Simulation summary

| Compound | Case | Method | Remark | Ir 4f7/2 core-level binding energy relative to EF (calibrated against one experimental peak) [eV] | Ir 4f7/2 relative binding energy (substrate line set to zero) [eV] | Ir 4f7/2 XPS shift due to initial-state effects, measured from the substrate's own peak [eV] | ΔBE_final(Ir 4f7/2) vs. substrate peak [eV] |
|---|---|---|---|---|---|---|---|
| 0.25 ML O(fcc)/Ir(111)-(2×2) | surface Ir atom (bonded to 9 Ir, and to C of the adsorbate; 1.1 Å below the adsorbate-free surface's top heavy atom) beside intact adsorbed (1,3-cyclohexadiene)(methylcyclopentadienyl)iridium, surface coverage 0.98 nm⁻² | r²SCAN ΔSCF on r²SCAN+rVV10 geometries | its lab check passed, but had no case like this | 60.47 | -0.33 | -0.50 | 0.17 |